Relaxed structures from a DFT study of the reaction AlH3(N(CH3)3)* → AlH3* + N(CH3)3* on Al-terminated γ-TiAl(110) precovered with 3.7 N(CH3)2 per nm²

They can include metastable forms and reference structures, such as a clean host or a free molecule. Learned potentials proposed many of the starting structures, and made any amorphous part.

A slab (Al48C10H30N5Ti36), relaxed in rev-vdW-DF2 with the first 48 atoms held:
129
Lattice="12.1905 0 0 -4.0635 11.2331 0 0 0 27.5" pbc="T T F"
Al 0 1.404 6
Al 4.064 1.404 6
Al 8.127 1.404 6
Al 0 4.212 6
Al 4.064 4.212 6
Al 8.127 4.212 6
Al 0 7.021 6
Al 4.064 7.021 6
Al 8.127 7.021 6
Al 0 9.829 6
Al 4.064 9.829 6
Al 8.127 9.829 6
Ti 2.032 0 7.404
Ti 6.095 0 7.404
Ti 10.159 0 7.404
Ti 2.032 2.808 7.404
Ti 6.095 2.808 7.404
Ti 10.159 2.808 7.404
Ti -2.032 5.617 7.404
Ti 2.032 5.617 7.404
Ti 6.095 5.617 7.404
Ti -2.032 8.425 7.404
Ti 2.032 8.425 7.404
Ti 6.095 8.425 7.404
Al 0 1.404 8.808
Al 4.064 1.404 8.808
Al 8.127 1.404 8.808
Al 0 4.212 8.808
Al 4.064 4.212 8.808
Al 8.127 4.212 8.808
Al 0 7.021 8.808
Al 4.064 7.021 8.808
Al 8.127 7.021 8.808
Al 0 9.829 8.808
Al 4.064 9.829 8.808
Al 8.127 9.829 8.808
Ti 2.032 0 10.212
Ti 6.095 0 10.212
Ti 10.159 0 10.212
Ti 2.032 2.808 10.212
Ti 6.095 2.808 10.212
Ti 10.159 2.808 10.212
Ti -2.032 5.617 10.212
Ti 2.032 5.617 10.212
Ti 6.095 5.617 10.212
Ti -2.032 8.425 10.212
Ti 2.032 8.425 10.212
Ti 6.095 8.425 10.212
Al -0.025 1.362 11.611
Al 4.074 1.414 11.634
Al 8.138 1.422 11.608
Al 0.011 4.207 11.584
Al 4.038 4.185 11.619
Al 8.146 4.263 11.637
Al 0.041 7.045 11.6
Al 4.029 7.02 11.615
Al 4.061 9.835 11.635
Al 8.113 9.796 11.649
Al 8.113 7.008 11.672
Al 0.022 9.842 11.657
Ti 1.926 2.768 12.941
Ti -1.887 5.645 12.943
Ti 10.179 2.819 13.023
Ti 6.181 2.878 12.966
Ti 2.031 5.601 13.022
Ti -1.976 8.413 13.037
Ti -2.019 11.216 13.04
Ti 6.066 11.192 13.034
Ti 6.115 0.022 13.083
Ti 5.881 5.628 13.068
Ti 6.011 8.359 13.102
Ti 2.081 8.466 13.066
Al -0.02 1.358 14.341
Al 8.127 1.481 14.296
Al 0.024 4.202 14.328
Al 0.068 7.016 14.316
Al 4.09 1.402 14.381
Al 8.178 4.249 14.417
Al 8.146 7.041 14.428
Al 8.123 9.797 14.353
Al 4.019 4.141 14.458
Al 3.917 6.963 14.739
Al 0.058 9.84 14.681
Al 3.986 9.897 14.69
N 4.016 2.713 15.905
N 8.274 5.645 15.881
H -1.801 5.669 16.096
H 1.908 2.71 16.163
H 6.117 2.861 16.175
H 6.188 5.688 16.194
H 2.13 8.529 16.399
H -2.066 8.746 16.371
N 4.582 10.194 16.424
N 3.429 6.879 16.529
H 5.835 8.503 16.46
N -0.265 9.824 16.511
C 9.491 5.615 16.723
H 7.55 0.734 16.754
C 2.815 2.545 16.759
C 5.218 2.651 16.771
C 7.109 5.685 16.789
H 4.455 5.123 17.047
H 1.515 10.806 17.043
C 2.471 7.779 17.122
C -1.412 9.201 17.13
C 5.583 9.379 17.074
C 8.306 0.098 17.248
H 2.771 1.526 17.181
H 5.323 1.656 17.227
H 6.524 9.949 17.248
H 9.528 4.682 17.314
H 9.495 6.471 17.42
H 7.131 6.599 17.412
H 9.192 0.731 17.47
H 7.107 4.811 17.464
C 3.861 5.918 17.51
H 1.569 7.229 17.481
C 0.607 10.396 17.509
H 2.831 3.269 17.59
H 5.145 3.386 17.59
H -2.019 9.934 17.706
H -1.105 8.405 17.844
H 2.994 5.443 18.016
H 2.897 8.309 18
H 5.232 9.022 18.066
H 0.108 11.205 18.086
H 3.816 11.013 18.224
H 4.479 6.382 18.311
H 0.923 9.639 18.255
